Relaxed structures from a DFT study of Ta(CH2)(CH3) adsorbed on N-terminated ε-TaN(10-11)

They can include metastable forms and reference structures, such as a clean host or a free molecule. Learned potentials proposed many of the starting structures, and made any amorphous part.

A slab (C2H5N48Ta49), relaxed in rev-vdW-DF2 with the first 56 atoms held:
104
Lattice="10.7408 0 0 0 10.4199 0 0 0 25" pbc="T T F"
N 3.712 1.023 6
N 9.083 3.628 6
N 3.712 6.233 6
N 9.083 8.838 6
Ta 5.541 0 6.553
Ta 0.17 2.605 6.553
Ta 5.541 5.21 6.553
Ta 0.17 7.815 6.553
Ta 2.224 0 6.961
N 7.594 0.559 6.961
Ta 7.594 2.605 6.961
N 2.224 3.164 6.961
Ta 2.224 5.21 6.961
N 7.594 5.769 6.961
Ta 7.594 7.815 6.961
N 2.224 8.374 6.961
Ta 9.648 0 7.369
Ta 4.277 2.605 7.369
Ta 9.648 5.21 7.369
Ta 4.277 7.815 7.369
N 0.735 1.023 7.922
N 6.106 3.628 7.922
N 0.735 6.233 7.922
N 6.106 8.838 7.922
N 5.292 1.023 8.447
N 10.662 3.628 8.447
N 5.292 6.233 8.447
N 10.662 8.838 8.447
Ta 7.12 0 9
Ta 1.75 2.605 9
Ta 7.12 5.21 9
Ta 1.75 7.815 9
Ta 3.803 0 9.408
N 9.174 0.559 9.408
Ta 9.174 2.605 9.408
N 3.803 3.164 9.408
Ta 3.803 5.21 9.408
N 9.174 5.769 9.408
Ta 9.174 7.815 9.408
N 3.803 8.374 9.408
Ta 0.486 0 9.816
Ta 5.857 2.605 9.816
Ta 0.486 5.21 9.816
Ta 5.857 7.815 9.816
N 2.315 1.023 10.369
N 7.685 3.628 10.369
N 2.315 6.233 10.369
N 7.685 8.838 10.369
N 6.872 1.023 10.894
N 1.501 3.628 10.894
N 6.872 6.233 10.894
N 1.501 8.838 10.894
Ta 8.7 0 11.447
Ta 3.33 2.605 11.447
Ta 8.7 5.21 11.447
Ta 3.33 7.815 11.447
Ta 0.03 7.787 11.848
N 0.012 0.556 11.853
Ta 0.006 2.599 11.863
N 5.374 3.168 11.853
Ta 5.386 5.203 11.85
N 0.018 5.748 11.866
N 5.386 8.37 11.852
Ta 5.397 10.412 11.862
Ta 2.065 0 12.266
Ta 7.427 2.596 12.272
Ta 2.074 5.212 12.272
Ta 7.449 7.817 12.26
N 3.9 1.024 12.798
N 9.247 3.628 12.808
N 3.9 6.231 12.794
N 9.295 8.822 12.784
N 8.443 0.985 13.334
N 8.427 6.218 13.32
N 3.051 8.824 13.332
N 3.015 3.605 13.375
Ta 4.914 2.629 13.908
Ta 10.348 5.183 13.941
Ta 4.973 7.833 13.924
Ta 10.358 10.393 13.927
N 1.635 0.559 14.334
Ta 1.46 2.568 14.274
N 6.944 3.218 14.306
Ta 6.885 5.259 14.254
N 1.623 5.792 14.329
Ta 1.518 7.805 14.272
N 7.037 8.384 14.323
Ta 6.924 10.389 14.283
Ta 3.74 0.015 14.588
Ta 3.689 5.258 14.646
Ta 9.105 7.842 14.595
Ta 9.031 2.558 14.679
N 5.408 6.238 15.122
N 10.72 3.533 15.167
N 0.018 8.771 15.163
N 5.391 0.975 15.341
C 4.675 3.628 15.964
Ta 6.543 2.318 16.234
H 3.953 3.08 16.603
H 5.174 4.417 16.564
C 6.93 2.248 18.364
H 7.796 1.572 18.517
H 7.202 3.218 18.813
H 6.084 1.836 18.943

A slab (C2H5N48Ta49), relaxed in rev-vdW-DF2 with the first 56 atoms held:
104
Lattice="10.7408 0 0 0 10.4199 0 0 0 25" pbc="T T F"
N 3.712 1.023 6
N 9.083 3.628 6
N 3.712 6.233 6
N 9.083 8.838 6
Ta 5.541 0 6.553
Ta 0.17 2.605 6.553
Ta 5.541 5.21 6.553
Ta 0.17 7.815 6.553
Ta 2.224 0 6.961
N 7.594 0.559 6.961
Ta 7.594 2.605 6.961
N 2.224 3.164 6.961
Ta 2.224 5.21 6.961
N 7.594 5.769 6.961
Ta 7.594 7.815 6.961
N 2.224 8.374 6.961
Ta 9.648 0 7.369
Ta 4.277 2.605 7.369
Ta 9.648 5.21 7.369
Ta 4.277 7.815 7.369
N 0.735 1.023 7.922
N 6.106 3.628 7.922
N 0.735 6.233 7.922
N 6.106 8.838 7.922
N 5.292 1.023 8.447
N 10.662 3.628 8.447
N 5.292 6.233 8.447
N 10.662 8.838 8.447
Ta 7.12 0 9
Ta 1.75 2.605 9
Ta 7.12 5.21 9
Ta 1.75 7.815 9
Ta 3.803 0 9.408
N 9.174 0.559 9.408
Ta 9.174 2.605 9.408
N 3.803 3.164 9.408
Ta 3.803 5.21 9.408
N 9.174 5.769 9.408
Ta 9.174 7.815 9.408
N 3.803 8.374 9.408
Ta 0.486 0 9.816
Ta 5.857 2.605 9.816
Ta 0.486 5.21 9.816
Ta 5.857 7.815 9.816
N 2.315 1.023 10.369
N 7.685 3.628 10.369
N 2.315 6.233 10.369
N 7.685 8.838 10.369
N 6.872 1.023 10.894
N 1.501 3.628 10.894
N 6.872 6.233 10.894
N 1.501 8.838 10.894
Ta 8.7 0 11.447
Ta 3.33 2.605 11.447
Ta 8.7 5.21 11.447
Ta 3.33 7.815 11.447
Ta 0.03 7.788 11.849
N 0.009 0.552 11.853
Ta 0.006 2.597 11.861
N 5.376 3.166 11.86
Ta 5.39 5.201 11.857
N 0.018 5.748 11.864
N 5.385 8.372 11.852
Ta 5.393 10.415 11.862
Ta 7.432 2.594 12.274
Ta 2.075 5.217 12.27
Ta 7.446 7.817 12.262
Ta 2.061 10.417 12.266
N 3.89 1.026 12.795
N 9.253 3.622 12.808
N 3.903 6.234 12.794
N 9.291 8.822 12.786
N 8.439 0.982 13.336
N 8.425 6.215 13.318
N 3.05 8.825 13.331
N 3.016 3.607 13.373
Ta 4.901 2.622 13.913
Ta 10.35 5.185 13.941
Ta 4.973 7.837 13.926
Ta 10.354 10.396 13.927
N 1.633 0.556 14.343
Ta 1.464 2.57 14.264
N 6.959 3.211 14.306
Ta 6.892 5.265 14.279
N 1.626 5.798 14.327
Ta 1.513 7.81 14.272
N 7.035 8.391 14.325
Ta 6.897 10.399 14.276
Ta 3.73 0.019 14.591
Ta 3.687 5.263 14.644
Ta 9.101 7.835 14.593
Ta 9.041 2.535 14.694
N 5.403 6.242 15.129
N 0.007 3.558 15.151
N 0.008 8.773 15.169
N 5.37 0.975 15.365
C 4.64 3.623 15.986
Ta 6.582 2.358 16.127
H 3.886 3.05 16.562
H 5.019 4.468 16.593
H 9.631 1.983 16.822
C 8.573 2.196 17.132
H 8.352 1.293 17.737
H 8.63 3.076 17.808

A slab (C2H5N48Ta49), relaxed in rev-vdW-DF2 with the first 56 atoms held:
104
Lattice="10.7408 0 0 0 10.4199 0 0 0 25" pbc="T T F"
N 3.712 1.023 6
N 9.083 3.628 6
N 3.712 6.233 6
N 9.083 8.838 6
Ta 5.541 0 6.553
Ta 0.17 2.605 6.553
Ta 5.541 5.21 6.553
Ta 0.17 7.815 6.553
Ta 2.224 0 6.961
N 7.594 0.559 6.961
Ta 7.594 2.605 6.961
N 2.224 3.164 6.961
Ta 2.224 5.21 6.961
N 7.594 5.769 6.961
Ta 7.594 7.815 6.961
N 2.224 8.374 6.961
Ta 9.648 0 7.369
Ta 4.277 2.605 7.369
Ta 9.648 5.21 7.369
Ta 4.277 7.815 7.369
N 0.735 1.023 7.922
N 6.106 3.628 7.922
N 0.735 6.233 7.922
N 6.106 8.838 7.922
N 5.292 1.023 8.447
N 10.662 3.628 8.447
N 5.292 6.233 8.447
N 10.662 8.838 8.447
Ta 7.12 0 9
Ta 1.75 2.605 9
Ta 7.12 5.21 9
Ta 1.75 7.815 9
Ta 3.803 0 9.408
N 9.174 0.559 9.408
Ta 9.174 2.605 9.408
N 3.803 3.164 9.408
Ta 3.803 5.21 9.408
N 9.174 5.769 9.408
Ta 9.174 7.815 9.408
N 3.803 8.374 9.408
Ta 0.486 0 9.816
Ta 5.857 2.605 9.816
Ta 0.486 5.21 9.816
Ta 5.857 7.815 9.816
N 2.315 1.023 10.369
N 7.685 3.628 10.369
N 2.315 6.233 10.369
N 7.685 8.838 10.369
N 6.872 1.023 10.894
N 1.501 3.628 10.894
N 6.872 6.233 10.894
N 1.501 8.838 10.894
Ta 8.7 0 11.447
Ta 3.33 2.605 11.447
Ta 8.7 5.21 11.447
Ta 3.33 7.815 11.447
N 0.02 0.562 11.841
Ta 5.399 5.183 11.845
N 5.379 8.37 11.842
Ta 0.019 2.599 11.854
N 5.381 3.145 11.86
N 0.014 5.772 11.862
Ta 0.03 7.806 11.861
Ta 5.381 10.411 11.866
Ta 7.429 2.614 12.264
Ta 2.069 5.215 12.269
Ta 7.433 7.805 12.258
Ta 2.066 10.417 12.29
N 3.882 1.014 12.815
N 9.271 3.631 12.801
N 3.916 6.214 12.786
N 9.266 8.838 12.783
N 8.394 1.018 13.318
N 3.05 3.616 13.325
N 8.425 6.222 13.342
N 3.057 8.788 13.349
Ta 10.262 0.059 13.878
Ta 4.971 2.578 13.94
Ta 10.341 5.244 13.941
Ta 4.992 7.778 13.894
Ta 1.492 2.675 14.275
N 6.994 3.182 14.321
Ta 6.878 5.193 14.264
N 1.651 5.789 14.347
N 7.019 8.37 14.316
Ta 6.883 10.401 14.261
N 1.607 0.638 14.418
Ta 1.575 7.79 14.417
Ta 9.089 2.642 14.602
Ta 3.735 5.221 14.597
Ta 9.072 7.889 14.577
Ta 3.726 10.333 14.692
N 5.41 0.955 15.146
N 0.001 3.612 15.17
N 5.387 6.164 15.157
N 10.673 8.897 15.322
H 4.805 8.953 15.373
C 2.62 8.946 16.19
Ta 1.092 10.186 16.247
H 3.282 8.35 16.825
C 0.493 0.587 18.158
H 0.797 1.647 18.237
H 10.139 0.553 18.297
H 0.958 0.042 18.999

A slab (C2H5N48Ta49), relaxed in rev-vdW-DF2 with the first 56 atoms held:
104
Lattice="10.7408 0 0 0 10.4199 0 0 0 25" pbc="T T F"
N 3.712 1.023 6
N 9.083 3.628 6
N 3.712 6.233 6
N 9.083 8.838 6
Ta 5.541 0 6.553
Ta 0.17 2.605 6.553
Ta 5.541 5.21 6.553
Ta 0.17 7.815 6.553
Ta 2.224 0 6.961
N 7.594 0.559 6.961
Ta 7.594 2.605 6.961
N 2.224 3.164 6.961
Ta 2.224 5.21 6.961
N 7.594 5.769 6.961
Ta 7.594 7.815 6.961
N 2.224 8.374 6.961
Ta 9.648 0 7.369
Ta 4.277 2.605 7.369
Ta 9.648 5.21 7.369
Ta 4.277 7.815 7.369
N 0.735 1.023 7.922
N 6.106 3.628 7.922
N 0.735 6.233 7.922
N 6.106 8.838 7.922
N 5.292 1.023 8.447
N 10.662 3.628 8.447
N 5.292 6.233 8.447
N 10.662 8.838 8.447
Ta 7.12 0 9
Ta 1.75 2.605 9
Ta 7.12 5.21 9
Ta 1.75 7.815 9
Ta 3.803 0 9.408
N 9.174 0.559 9.408
Ta 9.174 2.605 9.408
N 3.803 3.164 9.408
Ta 3.803 5.21 9.408
N 9.174 5.769 9.408
Ta 9.174 7.815 9.408
N 3.803 8.374 9.408
Ta 0.486 0 9.816
Ta 5.857 2.605 9.816
Ta 0.486 5.21 9.816
Ta 5.857 7.815 9.816
N 2.315 1.023 10.369
N 7.685 3.628 10.369
N 2.315 6.233 10.369
N 7.685 8.838 10.369
N 6.872 1.023 10.894
N 1.501 3.628 10.894
N 6.872 6.233 10.894
N 1.501 8.838 10.894
Ta 8.7 0 11.447
Ta 3.33 2.605 11.447
Ta 8.7 5.21 11.447
Ta 3.33 7.815 11.447
N 5.379 3.16 11.842
N 0.02 5.772 11.841
Ta 5.399 10.393 11.845
N 0.014 0.562 11.862
Ta 0.03 2.597 11.861
Ta 5.381 5.201 11.866
Ta 0.019 7.808 11.854
N 5.381 8.354 11.86
Ta 2.069 0.005 12.269
Ta 7.433 2.595 12.258
Ta 2.066 5.207 12.29
Ta 7.429 7.824 12.264
N 3.916 1.004 12.786
N 9.266 3.629 12.783
N 3.882 6.224 12.815
N 9.271 8.841 12.801
N 8.425 1.012 13.342
N 3.057 3.578 13.349
N 8.394 6.227 13.318
N 3.05 8.826 13.325
Ta 10.341 0.034 13.941
Ta 4.992 2.568 13.894
Ta 10.262 5.269 13.878
Ta 4.971 7.788 13.94
N 1.651 0.579 14.347
N 7.019 3.16 14.316
Ta 6.883 5.191 14.261
Ta 1.492 7.885 14.275
N 6.994 8.392 14.321
Ta 6.878 10.403 14.264
Ta 1.575 2.58 14.417
N 1.607 5.848 14.418
Ta 3.735 0.011 14.597
Ta 9.072 2.679 14.577
Ta 9.089 7.852 14.602
Ta 3.726 5.123 14.692
N 5.41 6.165 15.146
N 5.387 0.954 15.157
N 0.001 8.822 15.17
N 10.673 3.687 15.322
H 4.805 3.743 15.373
C 2.619 3.734 16.19
Ta 1.092 4.975 16.247
H 3.281 3.139 16.825
C 0.489 5.796 18.158
H 0.71 6.877 18.208
H 10.145 5.679 18.329
H 1.018 5.307 18.995
